According to r2SCAN with HSE06 band edges, N_{Se} in CuAlSeS in I2₁2₁2₁, no. 24 (remark: further charges may be stable) has a ZPL energy for electron capture by the 0 charge state of 2.03 eV, a relaxation energy for electron capture in charge state 0 of 0.15 eV, a PL peak position for radiative electron capture by the 0 charge state of 1.88 eV and a spectral width of the emission at T = 300 K (e⁻ capture, initial q = 0) of 0.21 eV.
At the r2SCAN+rVV10 with HSE06 band edges level, Sn_{In} in AgIn₃P₂Se₂ in P4̄m2, no. 115 (1d position, fractional coordinates 0, 0, 0.5, optimal growth conditions for forming this defect) shows a charge-state +1 formation energy (EF at the VB maximum) of -0.04 eV and a charge-state 0 formation energy (EF at the VB maximum) of 0.89 eV.
At the r2SCAN with HSE06 band edges level, C_{P} in Ag₂P₃ in C2/m, no. 12 (atomic position 4i: 0.32, 0, 0.03) shows a no. of unpaired electrons for defect charge 0 of 1 and a no. of unpaired electrons for defect charge -1 of 0.00.
At the r2SCAN with HSE06 band edges level, V_{O} in MgSn₂O₅ in Cmcm, no. 63 (site (0, 0.05, 0.12), multiplicity 8, Wyckoff letter f) (remark: further charges may be stable) shows a 0–0 transition energy for hole capture starting from charge state +1 of 2.39 eV, an E_rel (h⁺ capture at q = +1) of 1.37 eV, a ⟨ħω⟩ (h⁺ capture, initial q = +1) of 46 meV, a lower limit of the Huang-Rhys parameter for hole capture at q = +1 of 30.1, a classical barrier ΔEb for non-radiative hole capture in the +1 charge state of 0.19 eV and a free-to-bound emission peak (radiative hole capture, initial q = +1) of 1.01 eV.
According to DFT-r2SCAN, a (101) slab of Ti₃Ni₄Sb₄ in I4̄2m, no. 121 (Ni termination above TiSb and Ni, from the bulk band edges) has an electron affinity (EA) of 3.82 eV.
At the r2SCAN+rVV10 with HSE06 band edges level, O_{Cl} in C₁₀Cl₈ in P2₁/c, no. 14 (4e site (0.25, 0.57, 0.26)) shows a no. of unpaired electrons for defect charge 0 of 1 and a no. of unpaired electrons for defect charge -1 of 0.00.
At the r2SCAN+U level, a (112̄3) slab of LaFe₃(BO₃)₄ in R32, no. 155 (O termination above half a layer of O, La (out of LaO), half a layer of B, half a layer of O, O, BO, half a layer of Fe, O (out of 3 O) and O, from the bulk band edges) shows an electron affinity (EA) of 3.89 eV.
According to DFT-r2SCAN, the (110) surface of Y3HfN4 in Cmmm (ending in half a plane of Y over 2 N) has a direction-averaged surface stress (tensile positive) of 0.3 N/m.
At the DFT-r2SCAN level, a (110) slab of BaCuF₄ in Cmc2₁, no. 36 (F termination above Ba, from the bulk band edges) shows a valence band maximum below the vacuum level of 4.80 eV.
At the r2SCAN+rVV10 with HSE06 band edges level, Mg_{Ga} in GaAlSb₂ in P4̄m2, no. 115 (in the growth regime where the defect forms most readily) shows a charge-state 0 formation energy (EF at the VB maximum) of 0.84 eV and a charge-state -1 formation energy (EF at the VB maximum) of 0.86 eV.
At the DFT-r2SCAN level, a (001) slab of double perovskite Sr₂CuTeO₆ (half a layer of Sr termination above O) shows an outward relaxation of surface Sr atoms relative to the slab center of -0.49 angstrom.
According to r2SCAN+rVV10, YFeB in P4/nmm, no. 129 has a net magnetic moment of the monolayer of 2.1 μB per formula unit, a vertical distance between the top and bottom atoms of a layer of 4.89 angstrom, a relaxation strain of the exfoliated layer of -0.9 %, a stacking period per layer in the parent crystal of 8.01 angstrom and a shortest interatomic distance between layers of 3.92 angstrom.